Simulation summary

- MgSeO₃ (space group Pnma): the Bethe-Salpeter equation (on r2SCAN's bands) BSE binding energy of the lowest singlet exciton 1.121 eV, energy separation from S1 to the first bright excitonic state 135 meV, energy spacing from the lowest singlet exciton (S1) to the first nondark one 135 meV, first bright exciton's total oscillator strength 2.07 per nm³, oscillator strength of the first bright exciton along its strongest polarization direction 6.2 per nm³, singlet–triplet energy gap ΔEST 838.7 meV
- TlPF₆ (space group R-3m): the Bethe-Salpeter equation (on r2SCAN's bands) BSE binding energy of the lowest singlet exciton 1.752 eV, singlet–triplet energy gap ΔEST 2033.9 meV, oscillator strength of the first bright exciton along its strongest polarization direction 18.5 per nm³, first bright exciton's total oscillator strength 6.18 per nm³, energy spacing from the lowest singlet exciton (S1) to the first nondark one 0.000 meV, energy separation from S1 to the first bright excitonic state 0.000 meV
- NaCaSnBrCl₄ (space group P2₁/c): the Bethe-Salpeter equation (on r2SCAN's bands) BSE binding energy of the lowest singlet exciton 0.711 eV
- Sn(NH₃)ICl (space group P-1): the Bethe-Salpeter equation (on r2SCAN's bands) BSE binding energy of the lowest singlet exciton 0.441 eV, singlet–triplet energy gap ΔEST 496.8 meV, energy spacing from the lowest singlet exciton (S1) to the first nondark one 134 meV